Simulation summary

nickel monoaluminide [Pm-3m], vacancy-assisted W migration, Ni sublattice, paired with V_Ni, rich limits at the elemental references or the onset of spontaneous vacancy formation, other compounds not considered by r2SCAN (remark: this method missed its lab check; an upper bound; diffusion in real samples may be far faster) → Q with thermal equilibrium vacancies (Ni-rich limit) 3.73 eV, Q with thermal equilibrium vacancies (Al-rich limit) 2.68 eV
NH3 adsorbed on bare Cu2O(111), coverage 0.81 per nm², intact by r²SCAN+rVV10 → electronic adsorption energy ΔE_ads, exothermic negative -1.61 eV
AlMe3 adsorbed on amorphous HfO2 with 6.7 F per nm², coverage 0.84 × 10¹⁴ cm⁻², molecular state by rev-vdW-DF2//r²SCAN+rVV10 (remark: not checked against measurements; one small patch, and a learned potential made the glass; the surface is metastable, as it has a lower form) → adsorption energy referenced to ½ (AlMe3)2 -0.94 eV
amorphous indium gallium oxide with an atomic In:Ga ratio of 1:1, In atom (bonded to 4 O; 1.82 Å from the defect) at an O vacancy holding one H (charge -1; as H on metal; the missing O was bonded to 3 In and 1 Ga; nearest metals Ga at 1.7 Å, In at 1.8 Å, In at 2.5 Å, Ga at 3.6 Å and Ga at 3.7 Å) by LAK on r²SCAN geometries (remark: such values missed their lab check, which had only other elements; a learned potential made the glass; metals trap two of the electrons, and in HSE06 such forms are almost never as stable as charge +1) → ¹¹⁵In quadrupolar coupling constant C_Q 300 MHz
fluorinated m-ZrO2(-111), F areal density 18.0 × 10¹⁴ cm⁻², ligand transfer F* + GaCl3 → Cl* + GaFCl2, which hands Cl to a top Zr atom (originally bonded to 5 F and 3 O), 1.33 nm² supercell by r²SCAN+rVV10 (remark: not checked against measurements; the starting site has a lower form; the surface is metastable, as it has a lower form) → pre-reaction adsorption energy, negative for a bound state -0.99 eV
bare Mo(110), band of the symmetric Mo-F stretch of F bonded to three Mo (one mode per cell) at the reacting site before the step F* + H* → HF (earlier: HF dissociates at a bond to H), 1.1 nm² cell by rev-vdW-DF2 (remark: such values missed their lab check in r2SCAN+rVV10) → harmonic vibrational wavenumber ν̃ 396 cm-1
a-Al2O3, reaction Al-O + CH3OH → Al-OCH3 + H-O of one molecule with one Al-O bond, pre-reaction complex at one 1.73 Å bond chosen for its low TS energy, attacked Al coordinated by 4 O, leaving O by 3 Al at 127° and 134° to that bond by r²SCAN+rVV10 (remark: a learned potential made the glass; other bonds change too) → distance between the attacked Al and the leaving O 1.72 Å, distance between the attacked Al and the O of the molecule 2.87 Å, O(molecule)–H(transferred) distance 1.02 Å, distance between the leaving O and the transferred H 1.56 Å
α-cristobalite SiO2(101) terminated by 4.9 non-geminal single silanol groups per nm², reaction O-AlMe2* → O-Al(CH2)* + CH4 (hydrogen transfer between ligands; following O-H* + AlMe3 → O-AlMe2* + CH4; the grafted Al is bonded to one O and one OH of the surface), 1.63 nm² supercell by ωB97M-V//r²SCAN+rVV10 with a CCSD(T) cluster correction (remark: not checked against measurements; other bonds change too) → reaction energy to the separated products -0.86 eV, pre-desorption reaction energy (to adsorbed products) -1.00 eV, desorption energy of the volatile product 0.14 eV
monoclinic gallium oxide, P at an interstitial site (P_{i}), chemical potentials referenced to the elemental phases by rev-vdW-DF2 with HSE06 band edges (remark: a lower state may be missing; an unsure finite-size correction; not checked against measurements) → defect formation enthalpy with the Fermi energy at midgap 0.33 eV, most stable charge state with the Fermi level at midgap 5 e
the gas-phase dissociation Sn(SiCl3)Cl3⁺ → Sn(SiCl3)Cl2⁺ + Cl by ωB97M-V//ωB97X-D3(BJ) (remark: not checked against measurements) → energy of dissociation at 0 K 1.51 eV
bare copper(111), tricarbonyl(trimethylenemethane)ruthenium adsorbed on a full inhibitor layer of butanethiol (bound by BuSH → C4H9S* + ½ H2; 6.1 per nm²), less one molecule per cell,, surface cell area 1.48 nm² by r²SCAN+rVV10 (remark: not checked against measurements) → molecular ΔE_ads (negative for binding) -0.56 eV
one adsorbed molybdenum atom at a step with a triangular microfacet (B type) on the (111) surface of iridium by transition-state theory on r²SCAN+rVV10 (remark: this method missed its lab check on barriers; the program warned about an electronic state) → step-edge diffusion hop rate per path along the lower side of the step at 25 °C 0.039 s⁻¹, step-edge diffusion hop rate per path along the lower side of the step at 100 °C 21 s⁻¹, step-edge diffusion hop rate per path along the lower side of the step at 250 °C 28000 s⁻¹, step-edge diffusion hop rate per path along the lower side of the step at 400 °C 1.5e+06 s⁻¹
Si dangling bond (backed by two Ge and one O) with added H near the interface of HfO2/SiO2 on Si0.75Ge0.25(001) strained to Si, 0.4 Å into the Si0.75Ge0.25 from interface 4, lower (001) face of Si0.75Ge0.25 against SiO2 by HSE06 (remark: one site in one model; a lower structure may be missing; this method missed its lab check) → defect passivation energy with a reservoir of H2 molecules and a mid-gap Fermi level in Si0.75Ge0.25 (negative for an exothermic reaction) -1.38 eV
amorphous multicomponent oxide with In, Ga and Zn cations in a mole ratio of 1:2:1, Zn atom (neighbours O at 1.91, 1.94 and 2.00 Å; H at 1.71 Å; nearest metal Ga at 2.86 Å; 1.71 Å from the defect) at an O vacancy holding two H (charge +2; as one H on metal and a hydroxyl; the missing O was bonded to 1 Ga and 3 Zn; nearest metals Zn at 1.8 Å, Zn at 1.9 Å, Zn at 2.1 Å, Ga at 2.4 Å and In at 3.4 Å) by LAK on r²SCAN geometries (remark: such values missed their lab check; a learned potential made the glass) → nuclear quadrupole coupling constant C_Q of ⁶⁷Zn -17.1 MHz, quadrupole asymmetry parameter η 0.80
otherwise hydrogen-covered silicon (001)-(2×1) surface with SB steps in the rebonded configuration, reaction AsH2C(CH3)3(g) → AsHC(CH3)3* + H* (dissociative adsorption) at the two atoms of the upper terrace's last dimer (bare Si and bare Si), 4.73 nm² supercell by RPBE//r²SCAN+rVV10 (remark: not checked against measurements) → adsorption energy prior to reaction, negative for binding -0.39 eV, energy of reaction, from isolated reactants to product -1.64 eV
CH3NCNCH3 on Si-terminated CoSi2(111) by detailed balance with unit sticking on RPBE//rev-vdW-DF2 (remark: the same calculation in rev-vdW-DF2 missed its lab check on binding energies) → log₁₀ of the desorption rate coefficient in s⁻¹ at 200 °C 5.8, log₁₀ of the desorption rate coefficient in s⁻¹ at 300 °C 8.1, log₁₀ of the desorption rate coefficient in s⁻¹ at 400 °C 9.6
gaseous AlCpCl2, name: dichloro(cyclopentadienyl)aluminium by ωB97X-D3(BJ) → length of the shortest bond between central Al and ligand C 2.196 Å, longest center-to-ligand Al–C distance 2.218 Å, centre-to-ligand Al–Cl distance 2.117 Å, Cl-Al-Cl bond angle 105 degrees, ∠(Cl–Al–Cp)_min 127 degrees, widest Cl-Al-Cp bond angle 128 degrees
Rh(C2H4)(CO)2(ads) → Rh(CO)2(ads) + C2H4(ads) on Rh(111) by RPBE//rev-vdW-DF2 (remark: DFT didn't follow the whole path) → transition-state energy relative to the adsorbed reactant 0.90 eV
one Cd atom on free-standing monolayer 1H-WSe2 with one Se vacancy in the upper face by r²SCAN+rVV10 (remark: this method missed its lab check) → −ΔE_ads at the most stable site, relative to the free atom 0.41 eV, transition-state energy for penetration relative to the free atom 4.84 eV, energy of the Cd atom at its global minimum site, bulk Cd as reference 0.92 eV, transition-state energy of through-layer migration, bulk cadmium as reference 6.16 eV, energy at the most stable site relative to an adatom on the pristine sheet -0.19 eV, transition-state energy for passing through the sheet, relative to an adatom on the pristine sheet 5.06 eV
Ti(NH2)CpCl2 adsorbed on N/Ti-terminated TiN(100) by rev-vdW-DF2 (remark: this method missed its lab check) → E_form (ref. Ti(s), CH4(g), HCl(g), NH3(g), H2(g)) -0.77 eV
thermal ALD of RhSi on Si-terminated MnP-type RhSi(011) (b < a < c) using RhF6 followed by Si2H6, doses: 10 Pa for 2 s then 100 Pa for 10 s, with 5 s purges by a mean-field microkinetic model on r²SCAN+rVV10//rev-vdW-DF2 (worse than guessing on published processes) (remark: this model missed its lab check; some by-products' volatility is assumed; saturation is unsure, as dense layers rebuild the surface; self-limited growth; the amount may depend on the film's assumed reach; the outcome rests on a by-product's vapour pressure, which is very unsure) → net growth per cycle (GPC) of Rh at 200 °C 8.8 atoms/nm², net growth per cycle (GPC) of Si at 200 °C 12 atoms/nm²
non-resonant production of the Ta⁺/I⁻ ion pair by electron impact on gaseous TaI by PBE0-D3(BJ)//ωB97X-D3(BJ) (remark: not checked against measurements; a ground state's spin is unsure; an atom's spin-orbit lowering may be too small) → 0 K thermochemical threshold energy 7.22 eV
a-HfSiO4, reaction Hf-O + NH3 → Hf-NH2 + H-O of one molecule with one Hf-O bond, at one 1.97 Å bond selected for low transition-state and product energies, attacked Hf coordinated by 6 O, leaving O by 2 Hf, Hf–O–Hf angle 107° by transition-state theory on r²SCAN+rVV10 (remark: not checked against measurements; a learned potential made the glass; other bonds change too; the search is unsure in glasses with a metal; the attacked bond doesn't fully break; no tunnelling or back reaction) → log10 of the rate in s⁻¹, normalized per bond, at the equilibrium gas loading for 1 bar and 400 °C 0.3, log10 of the rate in s⁻¹, normalized per bond, at the equilibrium gas loading for 1 bar and 900 °C 4.8
tantalum nitride [P-6m2], WC-type crystal, [-1-123] shear loading on (11-22), cell otherwise free to relax by r2SCAN (remark: not checked against measurements) → engineering shear strain γm corresponding to the stress maximum 28 %